First-principles data

## m-HfO₂(001)/a-SiO₂ heterostructure, O atom (bonded to 4 Hf at 2.17 to 2.24 Å; 3.1 Å from the defect's centre; 2.6 Å into the monoclinic HfO2 from the interface) at an O vacancy (charge -1; spin moment 1 μB; 0.8 Å into the monoclinic HfO2 from the interface) in a stack
hybrid DFT (HSE06) results
remark: one small model of the interface
ground-state IAO charge of O: -0.81 e

## amorphous oxide of In and Zn in the atomic ratio 1:2, Zn atom (bonded to 5 O; 3.71 Å from the defect) at interstitial H (charge -1; as a hydroxyl; nearest metals Zn at 2.3 Å, In at 2.4 Å, Zn at 2.5 Å, Zn at 2.6 Å and In at 3.1 Å)
HSE06 on r2SCAN geometries results
remark: such values missed their lab check; a learned potential made the glass; it may ionize in a larger cell; metals trap two of the electrons, and in HSE06 such forms are almost never as stable as charge +1; includes a lasting rearrangement of the glass; the sign means little, as η is near 1
C_Q(⁶⁷Zn): -23.7 MHz

## hexagonal boron nitride, N vacancy complexed with a Mg-on-B substitution (V_N–Mg_B), at the measured lattice, charge +1, spin 1/2, about Cs symmetry, nucleus: Mg with 3 N at 1.98 to 2.19 Å, part of the defect, 1.98 Å from the atom with the most spin
hybrid DFT (HSE06) results
²⁵Mg NQCC: -8.33 MHz
η_EFG: 0.12
net unpaired spin inside the atomic Voronoi polyhedron: 0.001 electrons
l = 0 projected spin population in the atom's PAW sphere: -0.005 electrons
l = 1 component of the spin population in the atom's PAW sphere: 0.001 electrons
Nd↑ − Nd↓ in the atom's PAW sphere: 0.004 electrons

## cubic lanthanum oxide, B-on-O substitution (B_O)
hybrid DFT (HSE06) results
remark: r2SCAN misplaces the host's 4f levels; the host's gap may be too narrow
E(+4/+2) - E_VBM: 3.43 eV
E_CBM - E(+4/+2): 1.52 eV

## triniobium aluminide [Pm3̄n], isolated [111] wire in vacuum, 0.63 nm in diameter,, modeled as a periodic Al₄Nb₁₂ cell of 16 atoms
DFT (r2SCAN) results
remark: partly reconstructed from the ideal cut; magnetic here, unlike the bulk, perhaps spuriously; functionals differ widely on its moments; its moments gain little, and may vanish with more k-points
broadened density of states at the Fermi level (EF in the band gap): 0.281 states/(eV atom)

## Si₂Cl₆(ads) → 2 SiCl₃(ads) on Mo₃Si(110) (Si-terminated) with a preadsorbed Br coverage of 5.9 nm⁻², periodic surface cell of 1.35 square nanometres
harmonic transition-state theory on r2SCAN+rVV10//rev-vdW-DF2 results
remark: the same calculation in rev-vdW-DF2 missed its lab check on clean surfaces' barriers; the layer rearranges into a higher form than its reference, and a lower one may exist; a lower path may have been missed; may be too fast, as any rise to the separated fragments isn't counted; further bonds break past the saddle
log10(kf/s⁻¹) at 200 °C: -15.4
log10(kf/s⁻¹) at 300 °C: -10.6
log10(kf/s⁻¹) at 400 °C: -7.2
log10(reaction probability per collision from the gas) at 300 °C, site blocking by the layer ignored: -24.0

## gas-phase reaction WBr₅ + N₂H₄ → W(NH₂NH)Br₄ + HBr
transition-state theory with Eckart tunneling on ωB97M-V//ωB97X-D3(BJ) results
remark: this method missed its lab check on rates; overstated, as the saddle lies below the reactants; strong spin-orbit coupling is left out
log₁₀[k∞(100 °C)/(cm³ molec⁻¹ s⁻¹)]: -12.2
log₁₀[k∞(200 °C)/(cm³ molec⁻¹ s⁻¹)]: -12.8
log₁₀[k∞(300 °C)/(cm³ molec⁻¹ s⁻¹)]: -13.2
log₁₀[k∞(400 °C)/(cm³ molec⁻¹ s⁻¹)]: -13.4

## interstitial Rh in amorphous Ta₃N₅, charge state q = +3, lowest-energy site per supercell, averaged over supercells
DFT (r2SCAN) results
remark: a learned potential made the glass
Bader charge of Rh: 0.96 e
total spin moment M_tot: 0.0 μB

## Ag on the Al site at the Σ3 (111)[11̄0] symmetric tilt grain boundary of CsCl-type RuAl, solute coverage 3.24 atoms/nm²
DFT (r2SCAN) results
shortest Ag-Ru contact: 2.72 Å
shortest Ag-Al contact: 3.13 Å
q_Bader(Ag solute): -0.10 e
grain boundary expansion relative to the clean boundary, measured along the boundary normal: 0.08 Å

## supported Mn_2 cluster on a single layer of MoSe₂, unreacted adsorbed state
r2SCAN+rVV10 results
remark: this method missed its lab check; rests on an intact structure that is metastable against reacting with the surface
E(heaped or upright) − E(flat-lying): 0.67 eV

## aqueous Si-O scission with the H₃PO₄/H₃O⁺ pair as the etchant (Si(OSiH₃)₃-OSiH₃ cluster for SiO₂), with 3 extra water molecules treated explicitly, 1 mol L⁻¹ preassembled etchant, via an associative pathway
LC-ωPBE-D3(BJ)/SMD//B3LYP-D4 results
remark: this method missed its lab check; the change with temperature is unreliable
log10 of the Eyring rate constant per bond (s⁻¹) at 80 °C and 1 M preassociated etchant: -0.3
log10 of the Eyring rate constant per bond (s⁻¹) at 160 °C and 1 M preassociated etchant: 0.0

## 4H-silicon carbide [P6₃mc], Mg-on-Si substitution complexed with a B-on-Si substitution (Mg_Si–B_Si), Si(k) and Si(k) sites, total magnetization 2 μ_B (q = +1) and 3 μ_B (q = 0)
HISS results
remark: the spin is unsure; this method missed its lab check
E(+1/0) - E_VBM: 0.49 eV
E_CBM - E(+1/0): 3.20 eV

## gaseous Ta(OMe), name: methoxotantalum
binary-encounter-Bethe (BEB) theory on G0W0 levels//ωB97X-D3(BJ) results
remark: not checked against measurements
total ionisation cross section σ_ion for 50 eV electrons: 12.2 Å²
total ionisation cross section σ_ion for 70 eV electrons: 12.2 Å²
total ionisation cross section σ_ion for 100 eV electrons: 11.5 Å²
total ionisation cross section σ_ion for 200 eV electrons: 8.80 Å²
total ionisation cross section σ_ion for 500 eV electrons: 5.08 Å²
total ionisation cross section σ_ion for 1000 eV electrons: 3.07 Å²

## sodium adatom on titanium (0001)
r2SCAN+rVV10 results
remark: this method missed its lab check on barriers; a barrier under about 0.01 eV isn't resolved
hopping diffusion barrier E_hop along the lowest-barrier direction: 0.006 eV

## one Ta atom on free-standing monolayer h-BN with a single B vacancy, at 6% biaxial tension
rev-vdW-DF2 on r2SCAN+rVV10 geometries results
remark: the same calculation in r2SCAN+rVV10 missed its lab check
energy at the most stable site relative to an adatom on the pristine sheet: -11.53 eV
transition-state energy of through-layer migration, adatom on the pristine layer as reference: -11.48 eV

## bare Al(100), recoil ejection of Al from the surface, kick along the outward normal to the Al atom, which has 12 Al-Al bonds to the surface and lies 2.03 Å below the highest atom, 1.27 nm² cell at 0 K
r2SCAN molecular dynamics results
remark: this method missed its lab check on differences between elements' cohesive energies; not converged with the k-mesh; it probably has to squeeze past another atom; from the kinematics of one elastic head-on hit from behind, so not a sputtering threshold
minimum He ion energy needed to transfer the threshold recoil energy: 26.2 eV
minimum Ne ion energy needed to transfer the threshold recoil energy: 12.0 eV
minimum Ar ion energy needed to transfer the threshold recoil energy: 12.2 eV
minimum Kr ion energy needed to transfer the threshold recoil energy: 16.0 eV
minimum Xe ion energy needed to transfer the threshold recoil energy: 20.8 eV
minimum incident electron energy to transfer the threshold recoil energy: 129 keV

## slab of Ge(111) whose top-layer atoms are each capped with one H, etch step (*Ge)GeH2F + HF(g) → *GeH + GeH2F2(g) (HF breaking the last Ge-Ge back bond), lateral cell size: 1.25 nm²
HSE06-D3(BJ)//r2SCAN+rVV10 with a CCSD(T) cluster correction results
remark: r2SCAN+rVV10 missed its lab check on barriers
E(TS) − E(adsorbed reactants): 2.13 eV
transition-state energy relative to the separated reactants: 1.78 eV
reverse barrier from the adsorbed products: 1.90 eV

## bare Si(001)-2×1, reaction SiHCl3(g) → SiCl3* + H* (dissociative adsorption) at facing atoms of two dimer rows (bare Si and bare Si), computational cell spanning 2.36 nm^2
transition-state theory on RPBE//r2SCAN+rVV10 results
remark: r2SCAN+rVV10 missed its lab check on barriers; a bare dimer is flat rather than buckled in some state; a spin crossing wasn't calculated
log10(r/s⁻¹) per free site from the gas at 1 Torr and 400 °C: -8.4
log10(r/s⁻¹) per free site from the gas at 1 Torr and 600 °C: -5.9
log10(r/s⁻¹) per free site from the gas at 1 Torr and 800 °C: -4.4
log10(r/s⁻¹) per free site from the gas at 1 Torr and 1000 °C: -3.2

## rutile tin dioxide [P4₂/mnm], Hg-on-Sn substitution (Hg_Sn), charge 0, spin 1, about D2h symmetry, nucleus: Hg with 6 O at 2.13 to 2.17 Å, part of the defect and with the most spin
hybrid DFT (HSE06) results
net unpaired spin inside the atomic Voronoi polyhedron: 0.440 electrons
l = 0 projected spin population in the atom's PAW sphere: -0.045 electrons
l = 1 component of the spin population in the atom's PAW sphere: -0.040 electrons
Nd↑ − Nd↓ in the atom's PAW sphere: 0.493 electrons

## GeSe₂ glass, reaction Se-Se + CH3OH → Se-OCH3 + H-Se of one molecule with one Se-Se bond, at one 2.38 Å bond picked for a low transition state, with the attacked Se bonded to 1 Ge and 1 Se, and the leaving Se to 1 Ge and 1 Se at an angle of 96° to the bond
PBE0-D3(BJ) on r2SCAN+rVV10 geometries results
remark: barely checked against measurements; a learned potential made the glass; probably about 0.2 eV too low, to judge by coupled cluster on molecules; a higher saddle may lie on the way
activation energy relative to the molecule's lowest-energy state next to the bond: 2.15 eV

## HZO [Pc], Y-on-Zr substitution complexed with a Ta-on-Hf substitution (Y_Zr–Ta_Hf), ordered phase of the alloy, minimum-energy defect configuration at each q
hybrid DFT (HSE06) results
remark: not checked against measurements
Ω_rel for q = -1 with EF at the valence-band maximum: 5.1 Å^3
relaxation volume (charge state -1, electron reservoir at the CBM): 3.3 Å^3

## elementary step Ta(CH₃)₃Cl₂* → Ta(CH₃)₃Cl* + Cl* on the Si termination of TaSi₂(101̄2) at 6.5 nm⁻² I precoverage, periodic surface cell of 1.53 square nanometres
harmonic transition-state theory on rev-vdW-DF2 results
remark: this method missed its lab check on clean surfaces' barriers; the saddle has no imaginary mode on a rigid slab; the surface itself rearranges; the layer rearranges into a higher form than its reference, and a lower one may exist; the search may have missed a lower arrangement of the layer; the saddle is mainly another motion than the bond's breaking; may be too fast, as any rise to the separated fragments isn't counted
log10(reaction probability per collision from the gas) at 300 °C, site blocking by the layer ignored: -18.7

## regular Si atom (as a self-trapping site) near the interface of SiO2 on Si3N4, 5.4 Å into the amorphous Si3N4 from interface 1, at a site bonded to 4 N, Fermi level at the VBM of amorphous Si3N4
HISS results
remark: one site in one model; the carrier is trapped on other atoms nearby; not converged with the cell's size; not checked against measurements
ΔEf for charge -2 relative to the neutral site as built: 8.59 eV

## amorphous InGaZnO_x (In/Ga/Zn molar ratio 1/3/6), O atom (bonded to 1 In and 3 Zn at 1.92 to 2.10 Å), pristine, quenched model 6
DFT (r2SCAN) results
remark: such values missed their lab check; a learned potential made the glass
NQCC C_Q for ¹⁷O: 2.80 MHz
quadrupolar asymmetry: 0.89

## interstitial O in amorphous In-Ga-Zn oxide (In:Ga:Zn = 1:2:1), at a site where it rests at charge 0 as a peroxide ion, with O bonded to In at 2.11 Å, Zn at 2.11 Å, and O bonded to Ga at 1.85 Å, In at 2.32 Å, Fermi level at the conduction band minimum, against ½O2
HSE06 (relaxed in HSE06) results
remark: a learned potential made the glass; not checked against measurements, and a related check on crystals missed; one site in one model
E_f (q = -1): -0.02 eV

## ZrO₂ (monoclinic, P21/c) with anion-site fractions of 3.12% N and 3.12% Cl, fully relaxed Zr₃₂O₆₀N₂Cl₂ supercell
r2SCAN+rVV10 results
monoclinic angle β: 98.9 degrees
V/N_cation: 35.58 Å^3

## amorphous In-Zn oxide (In:Zn = 2:1), In atom (bonded to 5 O at 2.08 to 2.25 Å), defect-free, quenched sample 7
DFT (r2SCAN) results
remark: such values missed their lab check, which had only other elements; a learned potential made the glass
C_Q(¹¹⁵In): 166 MHz
quadrupolar asymmetry: 0.15

## otherwise pristine Si(001)-2×1 surface except for one P atom located just underneath the site, reaction SiH2Cl* → SiHCl* + H* (decomposition of an adsorbed fragment; the group's H moves to a surface Si atom that is three or more bonds from its site, and its Si atom bonds to a surface Si atom that is two bonds from its site) at the two atoms of one dimer (Si-SiH2Cl and Si-Cl), 2.36 nm² simulation cell
transition-state theory on rev-vdW-DF2//r2SCAN+rVV10 results
remark: r2SCAN+rVV10 missed its lab check on barriers; a bare dimer is flat rather than buckled in some state; a spin crossing wasn't calculated; its electronic state is in doubt; the reference surface relaxed to a lower form
log10(k/s⁻¹) at 400 °C: 5.9

## Al₇GaN₈ [Cm], Se-on-N substitution (Se_N), ordered alloy, Wyckoff position 4b coordinated by 3 Al and 1 Ga atoms at 1.90 Å on average
DD-RSH-CAM results
shortest Se–Al bond length, q = +1: 2.27 Å
off-center distance of the Se dopant, charge state +1: 0.07 Å
shortest Se–Al bond length, q = 0: 2.28 Å
off-center distance of the Se dopant, charge state 0: 0.16 Å
shortest Se–Al bond length, q = -1: 2.28 Å
off-center distance of the Se dopant, charge state -1: 0.22 Å

## InAl7N8 [Cm], Pt on In's site, an ordered alloy
DD-RSH-CAM results
remark: spin-orbit coupling matters here, and is left out; less sure for a partly filled d or f shell
E(+3/+2) - E_VBM: 0.37 eV
E_CBM - E(+3/+2): 4.84 eV
E(+2/+1) - E_VBM: 1.05 eV
E_CBM - E(+2/+1): 4.17 eV
E(+1/0) - E_VBM: 1.83 eV
E_CBM - E(+1/0): 3.39 eV

## amorphous oxide of Ga and Zn in the atomic ratio 1:2, Ga atom (neighbours O at 1.84, 1.87 and 1.92 Å; H at 1.54 Å; nearest metal Ga at 3.06 Å; 1.54 Å from the defect) at an O vacancy holding two H (charge 0; as two H on metals; the missing O was bonded to 1 Ga and 3 Zn; nearest metals Zn at 2.0 Å, Ga at 2.2 Å, Zn at 2.3 Å, Zn at 2.3 Å and Ga at 3.3 Å)
HSE06 ΔSCF on r2SCAN geometries results
remark: not checked against measurements; a learned potential made the glass
XPS chemical shift ΔEb of the Ga 2p level relative to its mean in the defect-free film: -0.09 eV

## bare Nb(110), ordered monolayer of the phosphonic acid C6H7O3P (R-PO(OH)2 → RPO3H* + ½ H2, R = phenyl), 3.72 molecules per nm², 2 per cell
optB88-vdW on rev-vdW-DF2 geometries results
remark: not checked against measurements; a ring has leant over, and binds through its carbons; a proton has passed between the heads, so the equation gives their average form
ΔE_rxn per molecule (vs uncoated surface + gas, negative if favourable): -3.77 eV